First-principles data

1. transition state of the gas-phase ligand exchange Zn(CH3)2 + SiH3N(CH3)2 → Zn(N(CH3)2)(CH3) + SiH3CH3, on the S = 0 spin surface: ωB97X-D3(BJ) imaginary frequency magnitude 295 cm-1, internuclear distance R(Zn–Si) of the additional bond between the two reactant fragments 2.61 Å, Mayer bond order (MBO) of the additional Zn–Si bond linking the reactants 0.20, Σq_Hirshfeld (atoms of reactant 1) 0.09 e
2. monoclinic hafnia in P2_1/c, oxygen–tin defect pair (O_{i}–Sn_{Hf}), 0 charge state, on the oxygen site with 3 hafnium neighbors between 2.04 and 2.14 Å: DFT-r2SCAN (remark: such values missed their lab check) initial-state O 1s core-level binding energy shift relative to the pristine crystal for an atom 2.9 Å from the defect center -0.13 eV, initial-state O 1s core-level binding energy shift relative to the pristine crystal for an atom 3.3 Å from the defect center 0.30 eV, initial-state O 1s BE shift vs. the perfect crystal (avg. of 3 atoms, 3.4 Å from defect center) 0.00 eV, initial-state O 1s core-level binding energy shift relative to the pristine crystal for an atom 3.8 Å from the defect center -0.15 eV
3. Pt in place of one Ni atom 0.5 Å below the Ni/Si-terminated NiSi(111) surface, axes b < a < c: rev-vdW-DF2 h_Pt above the clean-surface top atomic plane -0.37 Å, off-centre displacement of the platinum atom 0.17 Å, distance between Pt and the closest Si atom 2.39 Å, distance between Pt and the closest Ni atom 2.68 Å, Bader effective charge of Pt -1.25 e, largest host-lattice atomic displacement u_max 0.20 Å
4. the aqueous cleavage of the Ge-Sn bond of GeH3-SnH3 (a cluster model of GeSn) by F⁻, 3 further explicit waters, etchant at 1 mol/L, direct path with no adduct: LC-ωPBE-D3(BJ)/SMD//B3LYP-D4 (remark: this method missed its lab check; the change with temperature is unreliable) log10(k_Eyring/s⁻¹) per bond at 80 °C with 1 mol/L etchant -11.4
5. 4H-silicon carbide, hydrogen–vacancy defect pair (H_{i}–V_{C}), 4H polytype, charge 0, spin 1/2, on the quasi-cubic site of C, about Cs symmetry, nucleus: Si with 4 C at 1.87 to 1.90 Å, 3.02 Å from the atom with the most spin, mean of 2 alike: DFT-HSE06 (remark: the isotropic part lacks core polarization) Si-29 contact hyperfine constant -15.7 MHz, ²⁹Si anisotropic hyperfine parameter b (with A∥ = a + 2b) -1.61 MHz
6. the gas-phase reaction GaMe2F → GaMe2 + F: ωB97M-V//PBE0-D3(BJ) (remark: not checked against measurements) reaction enthalpy for bond cleavage at 298 K 564.4 kJ/mol, Gibbs free energy of reaction at 298 K and 1 bar 525 kJ/mol, Gibbs free energy of reaction at 500 K and 1 bar 497 kJ/mol, Gibbs free energy of reaction at 700 K and 1 bar 470 kJ/mol
7. amorphous phase of InGaZnO4 (3 K/ps quench), O atom (bonded to 1 In, 1 Ga and 2 Zn; 2.94 Å from the defect) at an O vacancy (charge 0; the missing O was bonded to 2 Ga and 1 Zn; nearest metals Zn at 1.4 Å, Ga at 1.6 Å, Ga at 2.6 Å, Ga at 3.2 Å and Zn at 3.5 Å): DFT-r2SCAN (remark: such values missed their lab check; a learned potential made the glass) nuclear quadrupole coupling constant C_Q of ¹⁷O -2.37 MHz, asymmetry η_Q of the quadrupole coupling tensor 0.85
8. CF3 on TiN(111) with surface NH groups at full coverage in the next nitrogen lattice positions, intact molecule, surface coverage 1.08 nm^-2: r²SCAN+rVV10 (remark: an idealized termination; a bond of the surface opens) shortest bond from adsorbate C to surface N 1.35 Å, shortest H-bond distance r(H···F), surface N-H donor 2.03 Å, largest Δr(C–F) upon adsorption 0.074 Å
9. vacuum-separated ZrO2 (100) slab containing 6 cation planes and constructed from the nonpolar orthorhombic structure (space group Pbcn), indexed with a = 5.0 Å, b = 5.6 Å, c = 5.2 Å, clean slab biaxially strained by -1.5%: r²SCAN+rVV10 (remark: not checked against measurements; the Pbcn crystal isn't quite a minimum; the film left that phase as it relaxed, and what it became depends on the search) effective CN in cation plane 1, numbered from the surface inward and averaged over both faces 5.0, effective CN in cation plane 2, numbered from the surface inward and averaged over both faces 6.5, effective CN in cation plane 3, numbered from the surface inward and averaged over both faces 6.5
10. a-Si2N2O with mixed termination (1.7 NH2 + 3.4 OH + 3.4 NH per nm²), reaction N-H* + Si3H8 → N-SiH(SiH3)2* + H2, in-plane cell area 1.18 nm², pressure of the gas 10 Pa: transition-state theory on ωB97M-V//r²SCAN+rVV10 (remark: r2SCAN+rVV10 missed its lab check on sticking probabilities; its edge-sharing tetrahedra may be unusually reactive; one patch of a glass that a learned potential made; the slab has a lower form; with estimated vibrations) decadic logarithm of the rate coefficient in s⁻¹ for reaction out of the adsorbed state at 250 °C -5.0
11. CaCu2Ge2 in I4/mmm, geometry optimized at the r²SCAN level: HSE06 + Boltzmann transport with a constant mean free path (remark: the same calculation in r2SCAN missed its lab check) 1/(e·abs(mean R_H)) at 295 K 6.57 ×10²² cm⁻³, Hall mobility per nm of mean free path at 295 K 0.758 cm² V⁻¹ s⁻¹
12. amorphous oxide with a metal composition of In:Ga:Zn = 4:1:1, O atom (bonded to 3 In and 1 Ga; 2.82 Å from the defect) at an O vacancy holding one H (charge +1; as H on metal; the missing O was bonded to 2 In and 2 Ga; nearest metals Ga at 1.8 Å, Ga at 2.0 Å, In at 2.3 Å, In at 2.4 Å and Ga at 3.4 Å): HSE06 on r²SCAN geometries (remark: such values missed their lab check; a learned potential made the glass) nuclear quadrupole coupling constant C_Q of ¹⁷O 2.02 MHz
13. gas-phase ion-pair formation e⁻ + Hf(NMe2)(OH)3 → Hf(OH)3⁺ + NMe2⁻ + e⁻: B2GP-PLYP-D3(BJ)//ωB97X-D3(BJ) (remark: not checked against measurements) reaction threshold energy from thermochemistry at 0 K 9.98 eV
14. 4-atom gold cluster on the (110) surface of tantalum, lowest in energy among the flat-lying isomers: r²SCAN+rVV10 shortest Au-Au distance in the cluster 2.87 Å, shortest bond length to surface Ta 2.68 Å, Q_Bader of the cluster -2.71 e, cluster-projected net spin moment, Hirshfeld scheme 0.0 μ_B, cluster–substrate binding energy excluding the relaxation of the detached cluster (positive = bound) 14.50 eV
15. aqueous [Zn(NO3)2(H2O)4] complex, octahedral, singlet, ligand bound by 2 O; ligand, in any protonation state: nitrate: ωB97M-V/SMD//B3LYP-D4 with 12 explicit outer waters intrinsic atomic orbital charge summed over the explicit outer waters 0.13 e
16. MoOCl2 bound to the (001) face of β-Mo2N terminated by both molybdenum and nitrogen: r²SCAN+rVV10//rev-vdW-DF2 (remark: the same calculation in rev-vdW-DF2 missed its lab check on binding energies; some starts fell apart, so it may be short-lived) harmonic Gibbs free energy of adsorption at 10 Pa and 200 °C -3.68 eV, harmonic Gibbs free energy of adsorption at 10 Pa and 300 °C -3.38 eV, harmonic Gibbs free energy of adsorption at 10 Pa and 400 °C -3.08 eV
17. LuIr3B2 in P6/mmm, (11-20) surface orientation, [0001] transport direction, no grain boundaries, purely diffuse surface scattering: RPBE + a Boltzmann size-effect model (remark: not checked against measurements; its bulk resistivity comes from a calculation that missed its lab check; the phonons aren't converged; the lattice has imaginary phonons at 295 K in one or more functionals) ρ_film (5 nm, 295 K) 32.5 μΩ-cm, ρ_film (10 nm, 295 K) 30.5 μΩ-cm, ρ_film (20 nm, 295 K) 29.5 μΩ-cm
18. [Co(NH3)5(H2O)]^2+ + NH3 <=> [Co(NH3)6]^2+ + H2O (aqueous): PBE0-D3(BJ)/SMD//B3LYP-D4 with no outer waters (remark: the same calculation in ωB97M-V/SMD missed its lab check; the method's mean absolute error on like measurements is 8.8 log units) log K for binding at 25 °C 2.2
19. single Co adatom on a pseudomorphic Co monolayer on Cu(100): transition-state theory on r²SCAN+rVV10 with PBEsol's prefactor (remark: not checked against measurements; the added element's arrangement is assumed; the prefactor is assumed, and may be tenfold off) exchange rate per path with a surface atom at 25 °C 9.3e-06 s⁻¹, exchange rate per path with a surface atom at 100 °C 0.031 s⁻¹, exchange rate per path with a surface atom at 250 °C 330 s⁻¹, exchange rate per path with a surface atom at 400 °C 55000 s⁻¹
20. monoclinic gallium(III) oxide, interstitial oxygen, charge -1, spin 1/2, about Ci symmetry, nucleus: O with 2 Ga at 2.00 Å and 2 O at 2.13 Å, part of the defect and with the most spin: DFT-HSE06 (remark: this charge is never the stable one) integrated p spin density inside the atomic PAW sphere 0.614 electrons
21. Ni(acac) adsorbed on Al/Ni-terminated NiAl(110) precovered with 6.4 O per nm², 0.94 nm² cell, acac: acetylacetonate: optB88-vdW//rev-vdW-DF2 (remark: the same calculation in rev-vdW-DF2 missed its lab check on clean surfaces; the surface itself rearranges; the search may have missed a lower arrangement of the layer) ΔE_form (ref. Ni(s), CH4(g), H2O(g), H2(g)) 3.91 eV, adsorption energy penalty vs. the clean surface (positive = weaker binding) -0.50 eV
22. α-cristobalite SiO2(101) with 4.9 single silanols per nm², band of the rock of CH3 bonded to N (mixed with the bend of OH bonded to Si; umbrella of CH3 bonded to Si; the highest in wavenumber of 4 such; one mode per cell) at the reacting site after the step O-H* + SiMe2(NMe2)2 → O-SiMe2(NMe2)* + HNMe2, 1.6 nm² cell: r²SCAN+rVV10 (remark: the product may have lower forms) band composition (share of the assigned motion) 30 %
23. MoSi2 in I4/mmm, Ta migration by the interstitial mechanism: DFT-r2SCAN local magnetic moment on Ta in the transition state 0.0 μ_B, saddle-point relaxation volume 32.3 Å3, minimum Ta-Si distance at the transition state 2.29 Å, minimum Ta-Mo distance at the transition state 2.51 Å
24. a-SrTiO3, reaction Ti-O + H2O → Ti-OH + H-O of one molecule with one Ti-O bond, attack on Ti in one TiO5 unit, breaking a representative 1.83 Å bond to O with 2 Ti and 2 Sr neighbors at 90°, 94° and 129° to that bond: PBE0-D3(BJ) on r²SCAN+rVV10 geometries (remark: not checked against measurements; a learned potential made the glass; other bonds change too; the search is unsure in glasses with a metal) relative energy ΔE of the reactant complex (free gas + empty glass = 0) -0.22 eV